{"compound": "PdPtAgZn", "space_group": "No. 139", "method": "HSE06 hybrid DFT", "ΔEf [eV/atom]": -0.44}
{"compound": "AgZnSeH", "space_group": "R-3m", "method": "DFT (PBEsol)", "ΔEf [eV/atom]": -0.02}
{"compound": "Au2CdSiS2Se2", "space_group": "C2", "method": "HSE06 hybrid DFT", "ΔEf [eV/atom]": -0.36}
{"compound": "CaCdTi₄O₈", "space_group": "No. 38", "method": "r²SCAN+D3(BJ)", "ΔEf [eV/atom]": -2.97}
{"compound": "NbCu2Al", "space_group": "P63/mmc", "method": "LAK", "remark": "doubtful: it includes the strain energy of another functional's geometry", "ΔEf [eV/atom]": -0.07}
{"compound": "NbRuAl", "space_group": "No. 38", "method": "PET-MAD-S 1.6 (machine-learned potential)", "ΔEf [eV/atom]": -0.41}
{"compound": "RhRu7", "space_group": "Fm-3m", "method": "r²SCAN-L", "remark": "doubtful: it includes the strain energy of another functional's geometry", "ΔEf [eV/atom]": 0.10}
{"compound": "Lu₂Ni₄InSi₃", "space_group": "No. 115", "method": "r2SCAN meta-GGA", "ΔEf [eV/atom]": -0.68}
{"compound": "Pb2SnHgS4", "space_group": "P2/m", "method": "DFT (PBEsol)", "ΔEf [eV/atom]": -0.39}
{"compound": "CdSnO₃", "space_group": "No. 155", "method": "DFT-LDA", "remark": "doubtful: it includes the strain energy of another functional's geometry", "ΔEf [eV/atom]": -1.69}
{"compound": "Pd3Sb2Sn3", "space_group": "R-3m", "method": "SOGGA11", "remark": "doubtful: it relaxed to a cell whose proportions differ from the given one's by over 8%", "ΔEf [eV/atom]": -0.20}
{"compound": "Mg2Mn2S3Te", "space_group": "R3m", "method": "HSE06 hybrid DFT", "ΔEf [eV/atom]": -1.17}
{"compound": "BaSrPt₂Sn₆", "space_group": "No. 38", "method": "HSE06 hybrid DFT", "ΔEf [eV/atom]": -0.71}
{"compound": "Mg₂ZrGeO₆", "space_group": "No. 146", "method": "AM05", "ΔEf [eV/atom]": -2.56}
{"compound": "C16H4F6P2S2", "space_group": "P-1", "method": "DFT-LDA", "remark": "doubtful: it includes the strain energy of another functional's geometry", "ΔEf [eV/atom]": -0.31}
{"compound": "WMo₂O₈", "space_group": "No. 164", "method": "rev-vdW-DF2", "ΔEf [eV/atom]": -2.09}
{"compound": "PbSn₂Se₃", "space_group": "No. 11", "method": "r2SCAN meta-GGA", "remark": "doubtful: it includes the strain energy of another functional's geometry", "ΔEf [eV/atom]": -0.42}
{"compound": "MnFe2PtPd2", "space_group": "P2/m", "method": "DFT (PBEsol)", "remark": "not the ground state", "ΔEf [eV/atom]": -0.10}
{"compound": "WMoCo₂", "space_group": "No. 123", "method": "SevenNet-l3i5 (machine-learned potential)", "ΔEf [eV/atom]": 0.04}
{"compound": "Ag2UF8", "space_group": "I4/mmm", "method": "LAK", "remark": "doubtful: it includes the strain energy of another functional's geometry", "ΔEf [eV/atom]": -2.84}
{"compound": "KLiZnS₂", "space_group": "No. 119", "method": "DFT (PBEsol)", "ΔEf [eV/atom]": -1.15}
{"compound": "GaSH", "space_group": "Amm2", "method": "SevenNet-0+D3(BJ) (machine-learned potential)", "remark": "doubtful: it relaxed to a cell whose proportions differ from the given one's by over 8%", "ΔEf [eV/atom]": -0.32}
{"compound": "Rh₃Cu₂", "space_group": "No. 166", "method": "TM", "ΔEf [eV/atom]": 0.05}
{"compound": "LuAuSSe", "space_group": "C2/m", "method": "AM05", "remark": "doubtful: it includes the strain energy of another functional's geometry", "ΔEf [eV/atom]": -1.05}